SrTiO₃ (perovskite, 4 f.u. cell, 1 Hf in place of Ti) ((110)-oriented film under +2% biaxial strain, space group P1) was studied in r2SCAN+rVV10 (remark: not checked against measurements; for one orientation of the dopants), where its largest displacement of O from its ideal site equals 0.36 Å.
Within r2SCAN+rVV10, perovskite SrTiO3 with 2 Al for Ti and 1 O vacancy in 4 formula units (lowest arrangement found, stress-free, space group P4/mmm) (remark: not checked against measurements) is found to have a largest displacement of O from its ideal site of 0.13 Å.